| compound | system | functional | remark | isotropic value of the ⁶⁷Zn hyperfine A tensor [MHz] | smallest-magnitude principal value of the ⁶⁷Zn hyperfine tensor [MHz] | principal ⁶⁷Zn HFCC (middle in magnitude) [MHz] | largest-magnitude principal value of the ⁶⁷Zn hyperfine tensor [MHz] |
|---|---|---|---|---|---|---|---|
| low-density non-crystalline InGaZnO4 (mass density 4.75 g/cm³) | Zn atom (neighbours O at 1.89, 1.95 and 2.23 Å; nearest metal Zn at 2.74 Å; 4.93 Å from the defect) at an O vacancy holding one H (charge 0; as H on metal; the missing O was bonded to 1 In and 3 Zn; nearest metals Zn at 1.8 Å, Zn at 1.9 Å, In at 2.1 Å, Zn at 2.3 Å and Zn at 3.4 Å) | HSE06 on r2SCAN geometries | not checked against measurements; a learned potential made the glass; the isotropic part lacks core polarization; this form is never the stable one in HSE06 | 189 | 177 | 183 | 206 |